DFT results

Q: What does PBEsol on HSE06 bands with spin–orbit coupling give for CdZnS2 in P-4m2 (at 0.5 GPa)?
A: The electron mobility at 300 K (mean over directions) is 416.2 cm²/(V s), the electron mobility at 300 K (in the basal plane) is 416.3 cm²/(V s), the electron mobility at 300 K (along c) is 416.1 cm²/(V s), the hole mobility at 300 K (mean over directions) is 44.60 cm²/(V s), the hole mobility at 300 K (in the basal plane) is 45.75 cm²/(V s) and the hole mobility at 300 K (along c) is 42.31 cm²/(V s).